PBEsol predicts that LiNbO$_3$ (space group R3c), 180° domain boundary on (11$\bar{2}$0) (the Y wall) has a domain-wall width, defined as 2ξ of the fitted tanh profile of 2.6 Å.